Computed values

According to DFT-LDA, Cd2SSe in P4/mmm has a K_0 of 85 GPa.